First-principles data

DFT-LDA run on Si5C4Sn [R3m] (remark: doubtful: it includes the strain energy of another functional's geometry) finished: formation energy = 0.84 eV/atom
revTPSS run on FeB-type zirconium monogermanide (remark: doubtful: it includes the strain energy of another functional's geometry) finished: formation energy = -0.98 eV/atom